1. the aqueous cleavage of the V-O bond of VO(OH)2-OVO(OH)2 (a cluster model of V2O5) by H3PO4, 3 further explicit waters, etchant at 1 mol/L, a path on which the metal first binds the new group: LC-ωPBE-D3(BJ)/SMD//B3LYP-D4 (remark: this method missed its lab check; includes the metal's uptake of water; the metal may hold too few waters; forms with a further bridge, which can be much lower, were left out) Gibbs energy of the reactant complex relative to the separated reactants (25 °C) 32.6 kJ/mol, Gibbs energy of the first transition state relative to the separated reactants (V-O forms, 25 °C) 40.0 kJ/mol, Gibbs energy of the first intermediate relative to the separated reactants (with the bond whole and a new group other than water on the metal, 25 °C) -0.8 kJ/mol, Gibbs energy of the second intermediate relative to the separated reactants (with the bond whole and a new group other than water on the metal, 25 °C) 33.6 kJ/mol, Gibbs energy of the third transition state relative to the separated reactants (V-O breaks, 25 °C) 44.8 kJ/mol, Gibbs energy of the product complex relative to the separated reactants (25 °C) 27.5 kJ/mol
2. aqueous reaction of H$_3$PO$_4$ with the Si model cluster SiH$_3$-SiH$_3$ that cleaves its Si–Si bond, 1 M etchant, +3 explicit H2O, direct reaction, no adduct formed: ωB97M-V/SMD//B3LYP-D4 (remark: this method missed its lab check) Gibbs energy of the reactant complex relative to the separated reactants (25 °C) 32.5 kJ/mol, Gibbs energy of the transition state relative to the separated reactants (Si-O forms, Si-Si breaks and 2 H transfers, 25 °C) 132.4 kJ/mol, Gibbs energy of the product complex relative to the separated reactants (25 °C) -53.1 kJ/mol
3. HF attack on SiH$_3$-Br with Si–Br cleavage in water, associative pathway, 3 additional explicit waters, etchant concentration 1 mol/L: ωB97M-V/C-PCM//B3LYP-D4 (remark: this method missed its lab check) Gibbs energy of the reactant complex relative to the separated reactants (25 °C) 26.7 kJ/mol, Gibbs energy of the first transition state relative to the separated reactants (Si-F forms and 2 H transfers, 25 °C) 29.7 kJ/mol, Gibbs energy of the intermediate relative to the separated reactants (adduct, 25 °C) -5.1 kJ/mol, Gibbs energy of the product complex relative to the separated reactants (25 °C) -23.8 kJ/mol
4. aqueous cleavage of the In-O bond of In(OH)2(H2O)-OGa(OH)2(H2O) (a cluster model of an oxide of In, Ga, Zn or Sn, such as IGZO or ITO) by H2O2 (keeping its O-O bond), explicit solvation by 3 further H2O, 1 mol dm⁻³ etchant, mechanism in which the metal first coordinates the new ligand: r²SCAN-D4/SMD//B3LYP-D4 (remark: this method missed its lab check; includes the metal's uptake of water; the metal may hold too few waters; forms with a further bridge, which can be much lower, were left out) Gibbs energy of the reactant complex relative to the separated reactants (25 °C) -48.5 kJ/mol, Gibbs energy of the first transition state relative to the separated reactants (In-O forms, 25 °C) -36.0 kJ/mol, Gibbs energy of the first intermediate relative to the separated reactants (with the bond whole and a new group other than water on the metal, 25 °C) -52.2 kJ/mol, Gibbs energy of the second transition state relative to the separated reactants (2 H transfers, 25 °C) -50.6 kJ/mol, Gibbs energy of the second intermediate relative to the separated reactants (with the bond whole and a new group other than water on the metal, 25 °C) -58.3 kJ/mol, Gibbs energy of the third transition state relative to the separated reactants (In-O breaks, 25 °C) -15.8 kJ/mol
5. aqueous oxidation of the Si-H bond of Si(OSiH3)(SiH3)(OH)-H (a cluster model of silicon with oxygen) by H2O2, microsolvated by 3 additional H2O, c(etchant) = 1 mol/L, oxidation in multiple steps: PBE0-D3(BJ)/SMD//B3LYP-D4 (remark: this method missed its lab check) Gibbs energy of the reactant complex relative to the separated reactants (25 °C) 21.8 kJ/mol, Gibbs energy of the intermediate relative to the separated reactants (adduct, 25 °C) 58.3 kJ/mol, Gibbs energy of the second transition state relative to the separated reactants (H-O forms, Si-H breaks, O-O breaks and H transfer, 25 °C) 94.1 kJ/mol, Gibbs energy of the product complex relative to the separated reactants (25 °C) -433.3 kJ/mol
6. aqueous-phase reaction in which HO$_2$⁻ oxidizes the Ge-Ge bond of the germanium model cluster Ge(GeH$_3$)$_3$-GeH$_3$, microsolvated by 3 additional H2O, c(etchant) = 1 mol/L, oxidation in multiple steps: LC-ωPBE-D3(BJ)/SMD//B3LYP-D4 (remark: this method missed its lab check) Gibbs energy of the reactant complex relative to the separated reactants (25 °C) 14.2 kJ/mol, Gibbs energy of the intermediate relative to the separated reactants (with the bond broken and nothing in its place, 25 °C) 90.6 kJ/mol, Gibbs energy of the second transition state relative to the separated reactants (Ge-O forms and O-O breaks, 25 °C) 148.0 kJ/mol, Gibbs energy of the product complex relative to the separated reactants (25 °C) -305.9 kJ/mol
7. the aqueous cleavage of the Si-Si bond of Si(OH)-Si under the dimer of a nine-atom cage cut from Si(100) and capped with H (a cluster model of silicon) by HF2⁻, 3 further explicit waters, etchant at 1 mol/L, associative path: ωB97M-V/C-PCM//B3LYP-D4 (remark: this method missed its lab check) Gibbs energy of the reactant complex relative to the separated reactants (25 °C) 21.6 kJ/mol, Gibbs energy of the first transition state relative to the separated reactants (Si-F forms and 2 H transfers, 25 °C) 48.3 kJ/mol, Gibbs energy of the first intermediate relative to the separated reactants (adduct, 25 °C) 33.1 kJ/mol, Gibbs energy of the second transition state relative to the separated reactants (Si-Si breaks, 25 °C) 56.3 kJ/mol, Gibbs energy of the second intermediate relative to the separated reactants (with the bond broken and a new group on the center, 25 °C) 47.6 kJ/mol, Gibbs energy of the third transition state relative to the separated reactants (3 H transfers, 25 °C) 57.0 kJ/mol
8. the aqueous cleavage of the Ge-O bond of Ge(OH)3-OGe(OH)3 (a cluster model of GeO2) by OH⁻, 3 further explicit waters, etchant at 1 mol/L, associative path: ωB97M-V/SMD//B3LYP-D4 (remark: this method missed its lab check) Gibbs energy of the reactant complex relative to the separated reactants (25 °C) -24.9 kJ/mol, Gibbs energy of the first transition state relative to the separated reactants (Ge-O forms and H transfer, 25 °C) -7.6 kJ/mol, Gibbs energy of the intermediate relative to the separated reactants (adduct, 25 °C) -38.1 kJ/mol, Gibbs energy of the second transition state relative to the separated reactants (Ge-O breaks, 25 °C) 1.3 kJ/mol, Gibbs energy of the product complex relative to the separated reactants (25 °C) -19.4 kJ/mol
9. [B(OH)$_3$-OSiH$_3$]⁻ + OH⁻ reaction (B–O bond cleavage, aqueous, cluster model of borosilicate glass), dissociative mechanism, 3 additional explicit waters, etchant concentration 1 mol/L: LC-ωPBE-D3(BJ)/SMD//B3LYP-D4 (remark: this method missed its lab check; continuum solvation is poor at so high a charge) Gibbs energy of the reactant complex relative to the separated reactants (25 °C) 41.7 kJ/mol, Gibbs energy of the first transition state relative to the separated reactants (B-O breaks, 25 °C) 66.6 kJ/mol, Gibbs energy of the intermediate relative to the separated reactants (with the bond broken and nothing in its place, 25 °C) 37.5 kJ/mol, Gibbs energy of the second transition state relative to the separated reactants (B-O forms, 25 °C) 68.3 kJ/mol, Gibbs energy of the product complex relative to the separated reactants (25 °C) 13.8 kJ/mol
10. H$_3$PO$_4$-facilitated water attack on cluster-modeled SiO$_2$ (Si(OH)$_3$-OSiH$_3$) with Si-O bond rupture in an aqueous medium, associative pathway, 3 additional explicit waters, etchant concentration 1 mol/L: LC-ωPBE-D3(BJ)/SMD//B3LYP-D4 (remark: this method missed its lab check) Gibbs energy of the reactant complex relative to the separated reactants (25 °C) 12.9 kJ/mol, Gibbs energy of the first transition state relative to the separated reactants (Si-O forms, 25 °C) 64.4 kJ/mol, Gibbs energy of the first intermediate relative to the separated reactants (adduct, 25 °C) 62.4 kJ/mol, Gibbs energy of the second transition state relative to the separated reactants (H transfer, 25 °C) 71.2 kJ/mol, Gibbs energy of the second intermediate relative to the separated reactants (adduct, 25 °C) 70.1 kJ/mol, Gibbs energy of the third intermediate relative to the separated reactants (adduct, 25 °C) 81.9 kJ/mol
11. HF attack on cluster-modeled low-k organosilicate (SiF$_3$-CH$_3$) in water with Si-C bond rupture, associative pathway, 2 additional explicit waters, etchant concentration 1 mol/L: ωB97M-V/SMD//B3LYP-D4 (remark: this method missed its lab check) Gibbs energy of the reactant complex relative to the separated reactants (25 °C) 29.8 kJ/mol, Gibbs energy of the first transition state relative to the separated reactants (Si-F forms and H transfer, 25 °C) 41.2 kJ/mol, Gibbs energy of the intermediate relative to the separated reactants (adduct, 25 °C) 36.1 kJ/mol, Gibbs energy of the second transition state relative to the separated reactants (Si-O forms, Si-C breaks and 2 H transfers, 25 °C) 142.6 kJ/mol, Gibbs energy of the product complex relative to the separated reactants (25 °C) -64.2 kJ/mol
12. NH$_3$-induced splitting of the Si–N bond in a water-solvated silicon nitride cluster (SiF$_3$-NHSiH$_3$), associative pathway, 3 additional explicit waters, etchant concentration 1 mol/L: ωB97M-V/C-PCM//B3LYP-D4 (remark: this method missed its lab check) Gibbs energy of the reactant complex relative to the separated reactants (25 °C) 49.7 kJ/mol, Gibbs energy of the first intermediate relative to the separated reactants (adduct, 25 °C) -32.7 kJ/mol, Gibbs energy of the second transition state relative to the separated reactants (H transfer, 25 °C) 4.9 kJ/mol, Gibbs energy of the second intermediate relative to the separated reactants (adduct, 25 °C) -17.1 kJ/mol, Gibbs energy of the third transition state relative to the separated reactants (Si-N forms, 25 °C) 13.8 kJ/mol, Gibbs energy of the third intermediate relative to the separated reactants (adduct, 25 °C) -36.4 kJ/mol
13. the aqueous cleavage of the Si-O bond of Si(OH)2-O in the ring Si(OH)2O(Si(OH)2O) (a cluster model of strained SiO2) by water, 3 further explicit waters, in pure water, associative path: ωB97M-V/SMD//B3LYP-D4 (remark: this method missed its lab check) Gibbs energy of the reactant complex relative to the separated reactants (25 °C) -4.1 kJ/mol, Gibbs energy of the first transition state relative to the separated reactants (Si-O forms, 25 °C) 11.0 kJ/mol, Gibbs energy of the first intermediate relative to the separated reactants (adduct, 25 °C) 5.4 kJ/mol, Gibbs energy of the second intermediate relative to the separated reactants (adduct, 25 °C) 12.6 kJ/mol, Gibbs energy of the product complex relative to the separated reactants (25 °C) -82.7 kJ/mol
14. HCl-mediated Ge–O bond scission in the GeO$_2$ model cluster Ge(OH)$_3$-OGe(OH)$_3$ in water, 3 additional explicit water molecules, 1 M preassociated etchant, associative pathway: ωB97M-V/C-PCM//B3LYP-D4 (remark: this method missed its lab check) Gibbs energy of the reactant complex relative to the separated reactants (25 °C) 13.1 kJ/mol, Gibbs energy of the first intermediate relative to the separated reactants (adduct, 25 °C) 20.2 kJ/mol, Gibbs energy of the second intermediate relative to the separated reactants (adduct, 25 °C) 6.1 kJ/mol, Gibbs energy of the third transition state relative to the separated reactants (Ge-O breaks, 25 °C) 16.2 kJ/mol, Gibbs energy of the product complex relative to the separated reactants (25 °C) 7.7 kJ/mol
15. the aqueous cleavage of the B-N bond of B(NH2)(OH)-NHB(NH2)2 (a cluster model of boron nitride) by HF2⁻, 3 further explicit waters, etchant at 1 mol/L, associative path: PBE0-D3(BJ)/SMD//B3LYP-D4 (remark: this method missed its lab check) Gibbs energy of the reactant complex relative to the separated reactants (25 °C) 20.4 kJ/mol, Gibbs energy of the first transition state relative to the separated reactants (B-F forms, 25 °C) 56.3 kJ/mol, Gibbs energy of the first intermediate relative to the separated reactants (adduct, 25 °C) 2.5 kJ/mol, Gibbs energy of the second transition state relative to the separated reactants (H transfer, 25 °C) 44.2 kJ/mol, Gibbs energy of the second intermediate relative to the separated reactants (adduct, 25 °C) 44.2 kJ/mol, Gibbs energy of the third intermediate relative to the separated reactants (adduct, 25 °C) 28.0 kJ/mol
16. aqueous Si–Ge scission in a Si(GeH$_3$)(OH)$_2$-GeH$_3$ cluster used to model SiGe (H2O as the attacking species, F⁻ as the assisting anion), 1 M etchant, +3 explicit H2O, direct reaction, no adduct formed: ωB97M-V/SMD//B3LYP-D4 (remark: this method missed its lab check) Gibbs energy of the reactant complex relative to the separated reactants (25 °C) 14.9 kJ/mol, Gibbs energy of the first transition state relative to the separated reactants (Si-O forms, Si-Ge breaks and H transfer, 25 °C) 58.3 kJ/mol, Gibbs energy of the intermediate relative to the separated reactants (with the bond broken and a new group on the center, 25 °C) 27.2 kJ/mol, Gibbs energy of the second transition state relative to the separated reactants (H transfer, 25 °C) 30.1 kJ/mol, Gibbs energy of the product complex relative to the separated reactants (25 °C) -86.2 kJ/mol
17. hydrolysis of the Ge-Ge bond in GeH(GeH$_3$)F-GeH$_3$ (a cluster model of germanium) in aqueous solution, associative route in pure H₂O, 3 explicit waters in addition to the reactants: PBE0-D3(BJ)/SMD//B3LYP-D4 (remark: this method missed its lab check) Gibbs energy of the reactant complex relative to the separated reactants (25 °C) 19.0 kJ/mol, Gibbs energy of the first intermediate relative to the separated reactants (adduct, 25 °C) 20.5 kJ/mol, Gibbs energy of the second transition state relative to the separated reactants (Ge-Ge breaks and H transfer, 25 °C) 136.0 kJ/mol, Gibbs energy of the second intermediate relative to the separated reactants (with the bond broken and a new group on the center, 25 °C) 133.1 kJ/mol, Gibbs energy of the product complex relative to the separated reactants (25 °C) 24.1 kJ/mol
18. aqueous oxidation of the Si-Si bond of SiH(GeH3)(SiH3)-SiH3 (a cluster model of SiGe) by HO2⁻, microsolvated by 3 additional H2O, c(etchant) = 1 mol/L, oxidation in multiple steps: PBE0-D3(BJ)/SMD//B3LYP-D4 (remark: this method missed its lab check) Gibbs energy of the reactant complex relative to the separated reactants (25 °C) 32.4 kJ/mol, Gibbs energy of the intermediate relative to the separated reactants (with the bond whole, 25 °C) 19.8 kJ/mol, Gibbs energy of the second transition state relative to the separated reactants (Si-O forms, Si-Si breaks and O-O breaks, 25 °C) 43.5 kJ/mol, Gibbs energy of the product complex relative to the separated reactants (25 °C) -460.0 kJ/mol
19. the aqueous cleavage of the Si-N bond of Si(NH2)2(OH)-NHSiH3 (a cluster model of silicon nitride) by OH⁻, 1 further explicit water, etchant at 1 mol/L, associative path: ωB97M-V/C-PCM//B3LYP-D4 (remark: this method missed its lab check; with so few waters the separated reactants lie too high, so the etchant seems too reactive) Gibbs energy of the reactant complex relative to the separated reactants (25 °C) -16.4 kJ/mol, Gibbs energy of the first transition state relative to the separated reactants (Si-O forms, 25 °C) 30.3 kJ/mol, Gibbs energy of the intermediate relative to the separated reactants (adduct, 25 °C) 0.3 kJ/mol, Gibbs energy of the second transition state relative to the separated reactants (Si-N breaks and 2 H transfers, 25 °C) 34.3 kJ/mol, Gibbs energy of the product complex relative to the separated reactants (25 °C) -40.1 kJ/mol
20. hydrolytic splitting of the B(OH)$_2$-OSi(OH)$_3$ cluster (borosilicate glass model) at its B-O linkage by H$_3$O⁺ in acidic aqueous solution, no further explicit waters, etchant at 1 mol/L, associative path: ωB97M-V/C-PCM//B3LYP-D4 (remark: this method missed its lab check; with so few waters the separated reactants lie too high, so the etchant seems too reactive) Gibbs energy of the reactant complex relative to the separated reactants (25 °C) -23.0 kJ/mol, Gibbs energy of the first transition state relative to the separated reactants (B-O forms, 25 °C) 50.0 kJ/mol, Gibbs energy of the intermediate relative to the separated reactants (adduct, 25 °C) 37.2 kJ/mol, Gibbs energy of the product complex relative to the separated reactants (25 °C) 5.4 kJ/mol
21. Si(CH$_3$)$_2$(NH$_2$)–NHSiH$_3$ + H2O (aqueous Si–N cleavage, SiCN cluster model), 3 additional explicit water molecules, pure water, direct pathway without an adduct: ωB97M-V/SMD//B3LYP-D4 (remark: this method missed its lab check) Gibbs energy of the reactant complex relative to the separated reactants (25 °C) 17.5 kJ/mol, Gibbs energy of the transition state relative to the separated reactants (Si-O forms, Si-N breaks and H transfer, 25 °C) 117.2 kJ/mol, Gibbs energy of the product complex relative to the separated reactants (25 °C) -14.7 kJ/mol
22. the aqueous oxidation of the Ge-H bond of Ge(GeH3)2F-H (a cluster model of germanium) by H2O2, 3 further explicit waters, etchant at 1 mol/L, multistep oxidation: PBE0-D3(BJ)/SMD//B3LYP-D4 (remark: this method missed its lab check) Gibbs energy of the reactant complex relative to the separated reactants (25 °C) 24.9 kJ/mol, Gibbs energy of the intermediate relative to the separated reactants (adduct, 25 °C) 67.3 kJ/mol, Gibbs energy of the second transition state relative to the separated reactants (H-O forms, Ge-H breaks and O-O breaks, 25 °C) 132.5 kJ/mol, Gibbs energy of the product complex relative to the separated reactants (25 °C) -359.4 kJ/mol
23. HF-mediated In–O bond scission in the In$_2$O$_3$ model cluster In(OH)F(H$_2$O)-OIn(OH)$_2$(H$_2$O) in water, explicit solvation by 3 further H2O, 1 mol dm⁻³ etchant, mechanism in which the metal first coordinates the new ligand: PBE0-D3(BJ)/SMD//B3LYP-D4 (remark: this method missed its lab check; includes the metal's uptake of water; the metal may hold too few waters; forms with a further bridge, which can be much lower, were left out) Gibbs energy of the reactant complex relative to the separated reactants (25 °C) -56.5 kJ/mol, Gibbs energy of the first transition state relative to the separated reactants (In-F forms, 25 °C) -32.3 kJ/mol, Gibbs energy of the intermediate relative to the separated reactants (with the bond whole and a new group other than water on the metal, 25 °C) -78.2 kJ/mol, Gibbs energy of the second transition state relative to the separated reactants (In-O breaks, 25 °C) -41.0 kJ/mol, Gibbs energy of the product complex relative to the separated reactants (25 °C) -49.9 kJ/mol
24. aqueous cleavage of the Si-O bond of Si(OH)2-O in the ring Si(OH)2O(SiH2O)3 (a cluster model of SiO2) by HF2⁻, associative pathway, 3 additional explicit waters, etchant concentration 1 mol/L: r²SCAN-D4/SMD//B3LYP-D4 (remark: this method missed its lab check) Gibbs energy of the reactant complex relative to the separated reactants (25 °C) 4.7 kJ/mol, Gibbs energy of the first transition state relative to the separated reactants (Si-F forms, 25 °C) 37.3 kJ/mol, Gibbs energy of the intermediate relative to the separated reactants (adduct, 25 °C) 23.8 kJ/mol, Gibbs energy of the second transition state relative to the separated reactants (Si-O breaks and H transfer, 25 °C) 32.1 kJ/mol, Gibbs energy of the product complex relative to the separated reactants (25 °C) 3.0 kJ/mol
25. Si-O acid hydrolysis of Si(OH)F$_2$-OH by H$_3$O⁺(aq), associative pathway, 3 additional explicit waters, etchant concentration 1 mol/L: DLPNO-CCSD(T)/CBS//B3LYP-D4 plus ωB97M-V/SMD solvation (remark: this method missed its lab check; probably too high, as the hydronium must stay beside the bond) Gibbs energy of the reactant complex relative to the separated reactants (25 °C) 30.1 kJ/mol, Gibbs energy of the first transition state relative to the separated reactants (Si-O forms, 25 °C) 63.5 kJ/mol, Gibbs energy of the first intermediate relative to the separated reactants (adduct, 25 °C) 58.1 kJ/mol, Gibbs energy of the second intermediate relative to the separated reactants (adduct, 25 °C) 60.7 kJ/mol, Gibbs energy of the third intermediate relative to the separated reactants (adduct, 25 °C) 58.5 kJ/mol, Gibbs energy of the fourth transition state relative to the separated reactants (Si-O breaks, 25 °C) 61.1 kJ/mol
26. Ge-Si bond oxidation in SiGe (modeled as a Ge(OH)$_2$F-SiH$_3$ cluster) by peracetic acid (PAA) in aqueous solution, microsolvated by 3 additional H2O, c(etchant) = 1 mol/L, oxidation in multiple steps: PBE0-D3(BJ)/SMD//B3LYP-D4 (remark: this method missed its lab check) Gibbs energy of the reactant complex relative to the separated reactants (25 °C) 17.8 kJ/mol, Gibbs energy of the intermediate relative to the separated reactants (adduct, 25 °C) 37.8 kJ/mol, Gibbs energy of the second transition state relative to the separated reactants (Si-O forms, Ge-Si breaks, O-O breaks and H transfer, 25 °C) 72.4 kJ/mol, Gibbs energy of the product complex relative to the separated reactants (25 °C) -409.2 kJ/mol
27. hydrolysis of the Si–H bond of Si(OH)F$_2$-H in water, associative route in pure H₂O, 3 explicit waters in addition to the reactants: LC-ωPBE-D3(BJ)/SMD//B3LYP-D4 (remark: this method missed its lab check) Gibbs energy of the reactant complex relative to the separated reactants (25 °C) 15.3 kJ/mol, Gibbs energy of the first transition state relative to the separated reactants (Si-O forms, 25 °C) 25.6 kJ/mol, Gibbs energy of the intermediate relative to the separated reactants (adduct, 25 °C) 20.2 kJ/mol, Gibbs energy of the second transition state relative to the separated reactants (Si-H breaks and 3 H transfers, 25 °C) 75.6 kJ/mol, Gibbs energy of the product complex relative to the separated reactants (25 °C) -77.6 kJ/mol
28. aqueous cleavage of the Si-N bond of SiF3-NHSiH3 (a cluster model of silicon nitride) by water (helped by acetic acid), associative pathway, 3 additional explicit waters, etchant concentration 1 mol/L: ωB97M-V/C-PCM//B3LYP-D4 (remark: this method missed its lab check) Gibbs energy of the reactant complex relative to the separated reactants (25 °C) 26.3 kJ/mol, Gibbs energy of the first intermediate relative to the separated reactants (adduct, 25 °C) 12.9 kJ/mol, Gibbs energy of the second intermediate relative to the separated reactants (adduct, 25 °C) 20.3 kJ/mol, Gibbs energy of the third transition state relative to the separated reactants (2 H transfers, 25 °C) 39.5 kJ/mol, Gibbs energy of the third intermediate relative to the separated reactants (adduct, 25 °C) -6.7 kJ/mol, Gibbs energy of the product complex relative to the separated reactants (25 °C) -34.1 kJ/mol
29. aqueous-phase oxidation of Si(GeH$_3$)F$_2$-GeH$_3$ (a cluster representing SiGe) at the Si-Ge bond by the HO$_2$⁻ ion, microsolvated by 3 additional H2O, c(etchant) = 1 mol/L, oxidation in multiple steps: LC-ωPBE-D3(BJ)/SMD//B3LYP-D4 (remark: this method missed its lab check) Gibbs energy of the reactant complex relative to the separated reactants (25 °C) 27.2 kJ/mol, Gibbs energy of the intermediate relative to the separated reactants (adduct, 25 °C) -36.6 kJ/mol, Gibbs energy of the second transition state relative to the separated reactants (Ge-O forms, Si-Ge breaks, O-O breaks and H transfer, 25 °C) 6.8 kJ/mol, Gibbs energy of the product complex relative to the separated reactants (25 °C) -506.2 kJ/mol
30. F⁻ attack on Si(OH)$_3$-CH$_2$SiH$_3$ (a cluster representing SiC or SiCO) with Si–C cleavage in water, 1 further explicit water, etchant at 1 mol/L, associative path: ωB97M-V/C-PCM//B3LYP-D4 (remark: this method missed its lab check; with so few waters the separated reactants lie too high, so the etchant seems too reactive) Gibbs energy of the reactant complex relative to the separated reactants (25 °C) -14.8 kJ/mol, Gibbs energy of the first transition state relative to the separated reactants (Si-F forms, 25 °C) 14.3 kJ/mol, Gibbs energy of the intermediate relative to the separated reactants (adduct, 25 °C) 2.8 kJ/mol, Gibbs energy of the second transition state relative to the separated reactants (Si-C breaks and H transfer, 25 °C) 89.4 kJ/mol, Gibbs energy of the product complex relative to the separated reactants (25 °C) -72.4 kJ/mol
31. the aqueous cleavage of the Ge-Ge bond of GeH3-GeH3 (a cluster model of germanium) by water, 3 further explicit waters, in pure water, direct path with no adduct: r²SCAN-D4/SMD//B3LYP-D4 (remark: this method missed its lab check) Gibbs energy of the reactant complex relative to the separated reactants (25 °C) 21.4 kJ/mol, Gibbs energy of the intermediate relative to the separated reactants (with the bond broken and a new group on the center, 25 °C) 137.5 kJ/mol, Gibbs energy of the second transition state relative to the separated reactants (H transfer, 25 °C) 139.2 kJ/mol, Gibbs energy of the product complex relative to the separated reactants (25 °C) 35.2 kJ/mol
32. reaction of HF$_2$⁻(aq) with the low-k SiOCH model cluster SiF$_3$-CH$_3$ that cleaves the Si–C bond, no further explicit waters, etchant at 1 mol/L, associative path: LC-ωPBE-D3(BJ)/SMD//B3LYP-D4 (remark: this method missed its lab check; with so few waters the separated reactants lie too high, so the etchant seems too reactive) Gibbs energy of the reactant complex relative to the separated reactants (25 °C) 29.0 kJ/mol, Gibbs energy of the intermediate relative to the separated reactants (adduct, 25 °C) -0.9 kJ/mol, Gibbs energy of the second transition state relative to the separated reactants (Si-F forms, Si-C breaks and H transfer, 25 °C) 112.5 kJ/mol, Gibbs energy of the product complex relative to the separated reactants (25 °C) -118.8 kJ/mol